Crystal & Space group & Case & Method & Result \\
\hline
tetragonal strontium zirconium lead oxide Sr$_{2}$ZrPbO$_{6}$ & No. 123 & lattice parameters set to Ba$_{2}$ZrPbO$_{6}$ values & DFT-PBE & elastic stiffness constant C$_{33}$ 217.5 GPa; elastic stiffness constant C$_{44}$ 57.32 GPa; Hill-averaged Poisson ratio 0.251; longitudinal sound velocity v$_{l}$ (polycrystalline) 5.704 km s⁻¹; transverse wave speed c$_{T}$ in a polycrystalline solid 3.288 km s⁻¹; Debye temperature from elastic constants 434.4 K \\
tetragonal WCo$_{3}$PtNi$_{3}$ intermetallic & No. 115 & uniaxial strain ∥ [110]: -2% & EAM (force field) & average volume per atom 11.8 Å³ per atom \\